First-principles data

Calculations on triclinic As1 Nb1 O4 (P-1, No. 2) with GGA-PBEsol yield a calculated smallest direct gap of 2.301 eV.